RuCl4 adsorbed on Ru/Si-terminated CsCl-type RuSi(110) precovered with 4.1 N(CH3)2 per nm², surface cell area 0.97 nm² / rev-vdW-DF2 (remark: the surface itself rearranges; the layer rearranges into a higher form than its reference, and a lower one may exist; an adsorbed state may be short-lived) / shortest interfacial Ru–Si bond, adsorbate Ru to surface Si 2.27 Å / shortest Ru(adsorbate)–Ru(surface) bond length 2.92 Å / shortest interfacial Cl–Ru bond, adsorbate Cl to surface Ru 2.42 Å / d_max(Ru-Cl) within the adsorbate 2.35 Å